When pyridine adsorbed on bare β-Si3N4(0001) (coverage 0.67 per nm², intact) is calculated with r2SCAN+rVV10 (remark: not checked against measurements; the surface is metastable, as it has a lower form), the adsorption energy (negative if bound) is -4.90 eV.

When the reaction Si2H6(g) + H* → SiH3* + SiH4(g) (exchange with a surface group; the molecule's Si atom gives one of its own H atoms to the leaving group, and takes the surface's) at a surface Si atom on H-covered Si(001)-(2×1) whose reaction site has one P atom directly underneath (2.36 nm² cell) is calculated with transition-state theory on rev-vdW-DF2//r2SCAN+rVV10 (remark: not checked against measurements), the log10 of the rate constant of crossing the barrier in s⁻¹ (from the adsorbed state, 800 °C) is 4.6.

We ran rev-vdW-DF2 on the reaction Hacac* → acac* + H* on Ru(10-11) (Hacac: acetylacetone (enol), acac: acetylacetonate) and found that its O-H distance in the transition state (breaking bond) is 1.24 Å, its magnitude of the transition state's imaginary frequency (rigid slab) is 1317 cm-1, its net Bader charge on the adsorbate in the transition state is -0.88 e and its zero-point correction to the forward barrier is -0.20 eV.

When an O vacancy decorated with 2 H near the interface of amorphous SiO<sub>2</sub> on amorphous InGaZnO<sub>4</sub> (model no. 2) (5.7 Å into the amorphous SiO2 from interface 1) is calculated with DFT-HSE06 (remark: one site in one model; not checked against measurements), the binding energy (positive if bound) relative to 2 separate atoms of interstitial H 5.0 Å into the amorphous SiO2 (Fermi level at the CBM of amorphous InGaZnO4) is 1.57 eV.

When a pair made of a substitutional aluminum impurity at the hafnium site and a missing oxygen atom in ferroelectric orthorhombic HfO<sub>2</sub> (in its lowest form at each charge) is calculated with DFT-HSE06 (remark: the supercell may bias an open shell's anisotropy; not checked against measurements), the change in formation energy at a hydrostatic volume change of -1.5% (charge 0) is -157 meV, the change in formation energy at a hydrostatic volume change of +1.5% (charge 0) is 131 meV, the change in formation energy at -2% biaxial strain in the (001) plane (charge 0) is -254 meV, the change in formation energy at +2% biaxial strain in the (001) plane (charge 0) is 54 meV, the change in formation energy at -1% strain under uniaxial stress along [100] (charge 0) is -15 meV and the change in formation energy at +1% strain under uniaxial stress along [100] (charge 0) is -6 meV.

We ran r2SCAN+rVV10 on vacancy-compensated La-doped Pca2₁ Hf<sub>0.5</sub>Zr<sub>0.5</sub>O<sub>2</sub>, La on 6.25% of cation sites and vacancies on 1.56% of O sites ((001) film at +1% biaxial strain, one quasi-random Hf15Zr15La2O63 cell, uniform polarization reversal with the polar and spacer layers swapping roles) (remark: not checked against measurements) and found that its switching barrier is 34.8 meV per formula unit, its energy of the reversed state relative to the start, with the dopants left in place is 23.5 meV per formula unit and its spontaneous polarization (half the charge switched along c) is 39.8 μC/cm².

We ran r2SCAN+rVV10 on rescaled rev-vdW-DF2 geometries on H ingress at the Si-terminated (011) face of IrSi (axes b < a < c, 1.3 H atoms/nm², from its most stable site up to 2.15 Å deep to that 2.15 to 4.3 Å deep) (remark: not checked against measurements; a whole plane shifted sideways, so it may depend on the slab's size) and found that its overall barrier (without zero-point energy) is 0.33 eV.

When substitutional scandium in C (space group Fd-3m) (charge -1, no free-carrier scattering, 1e20 defects/cm³) is calculated with PBEsol (partly with r2SCAN force constants) + T-matrix and Boltzmann transport (remark: the same calculation in r2SCAN missed its lab check on dopants that give free carriers; may not be converged in the phonon mesh; from a small supercell, whose images affect the defect strongly), the lattice thermal conductivity at 300 K (with only the defect's mass change) is 766 W/(m K) and the lattice thermal conductivity at 300 K (with only the defect's force-constant change) is 508 W/(m K).

When an O atom (neighbours Ga at 1.82 Å (which has 4 O), Ga at 1.88 Å (4 O), Ga at 1.98 Å (5 O); 2.35 Å from the defect) at interstitial H (charge 0; as unbonded H; nearest metals Ga at 2.4 Å, Ga at 2.7 Å, Ga at 2.8 Å, Ga at 2.9 Å and Ga at 3.0 Å) in a-Ga<sub>2</sub>O<sub>3</sub> is calculated with DFT-r2SCAN (remark: a learned potential made the glass; this form is never the stable one in HSE06), the net s spin on the atom (in its PAW sphere) is 0.005 electrons and the net p spin on the atom (in its PAW sphere) is 0.046 electrons.

When a C atom (in C4H12N2Sn; bonded to 3 H and N; one of 4 alike) of the adsorbed product of the step O-H* + O-Sn(NMe2)3* → (O)2Sn(NMe2)2* + HNMe2 (earlier: Sn(NMe2)4 binds at O-H and loses NMe2 as HNMe2) on amorphous SiO2 with 4.1 OH per nm² (coverage 0.69 per nm²) is calculated with PBEsol ΔSCF on r2SCAN+rVV10 geometries (remark: its lab check passed, but had no case like this; one small patch, and a learned potential made the glass; the surface is metastable, as it has a lower form; the product may have lower forms), the core-level C 1s binding energy (from the vacuum level of the adsorbate-free surface, calibrated to one measured line) is 291.59 eV.

We ran HISS on an N(Si)2(Ga) dangling-bond defect near the interfaces of Si<sub>3</sub>N<sub>4</sub> with the polar faces of GaN (1.4 Å into the amorphous Si3N4 from interface 1, the Ga face, (0001), of GaN against Si3N4, total charge +1, reaction: N-H + H on an anion → bare N + H2) (remark: one path at one site in one model; a lower spin state wasn't relaxed; not checked against measurements) and found that its forward barrier is 5.47 eV.

When an O atom (bonded to 3 In; 3.22 Å from the defect) at an O vacancy (charge 0; the missing O was bonded to 3 In and 1 Ga; nearest metals In at 1.5 Å, Ga at 1.8 Å, In at 2.6 Å, In at 2.7 Å and Ga at 3.2 Å) in amorphous InGaZnO4 of low density (5.53 g/cm³) is calculated with HSE06 on r2SCAN geometries (remark: such values missed their lab check; a learned potential made the glass; includes a lasting rearrangement of the glass), the quadrupole coupling C_Q of ¹⁷O is 3.02 MHz.